Simulation summary

Compound & Space group & System & Method & Remark & Ionization potential (IP) [eV] \\
\hline
Pt2SSe2Te & #4 & two-dimensional structure, 3-layer & HSE12+SOC & doubtful & 6.30 \\
BaMnF4 & Cmc21 & (010) surface, 7.5 Å film & r2SCAN+rVV10 & not the ground state & 4.54 \\
GeHgTe4Tl2 & #121 & (100) face, 12.5 Å thick film & HSE06 & - & 5.53 \\
Al5Ga2N7 & #12 & (100) face, 9.1 Å thick film & r2SCAN+D3(BJ)+SOC & doubtful: the cells may differ in a second way, such as a distortion that only some of them made, so their differences needn't come from the stated change & 5.08 \\